{"compound": "MnTa2S6", "space_group": "C2/m", "system": "sheet, 1 layer", "method": "HSE06+D3(BJ)", "total magnetic moment per atom [μB/atom]": 0.11}
{"compound": "W2RuCuAl4", "space_group": "Pmm2", "system": "neutral antisite copper on the aluminum sublattice (next to 8 Al and 4 W), 32-atom cell", "method": "PBEsol", "electronic DOS in a window of about ±0.4 eV centered on the Fermi energy [states/eV per atom]": 0.600}
{"compound": "Rh2AgSn2", "system": "(100)-oriented film, about 11 Å thick (on the ordered crystal's own axes), with Ir for the outermost Rh", "method": "HSE06", "electron work function [eV]": 4.57}
{"compound": "BaCaZn2Ge2", "space_group": "P-3m1", "system": "(11-20) facet, 4.3 Å film", "method": "r2SCAN", "calculated band gap Eg [eV]": 0.00}
{"compound": "TaMoO4", "space_group": "Cmmm", "system": "(100) facet, 3.5 Å film", "method": "PBEsol", "electron work function [eV]": 6.15}
{"compound": "AgCu7", "space_group": "Fmmm", "system": "Co substituting for Cu (site 2 of 3), 1 in 28", "method": "MACE-MPA-0 (machine-learned potential)", "energy of substitution [eV]": 0.70}
{"compound": "Y2Ge2Bi", "space_group": "P4/mbm", "system": "neutral Ge vacancy, 30-atom cell", "method": "r2SCAN+rVV10+SOC", "electronic DOS in a window of about ±0.4 eV centered on the Fermi energy [states/eV per atom]": 0.467}
{"compound": "TiVNi2SiGe3", "space_group": "C2/m", "method": "PBEsol", "cell volume per atom [Å³/atom]": 13.2}